| crystal | symmetry | functional | average DOS within approximately ±0.2 eV of the Fermi level [states/eV per atom] |
|---|---|---|---|
| Ni2CuAl2 | P3m1 | LDA | 0.532 |